First-principles data

monoclinic ordered Zn₀.₁₂₅Hg₀.₃₇₅Cd₀.₅Te in C2, monoclinic by GGA-PBEsol → volume per atom 33.5 Å³/atom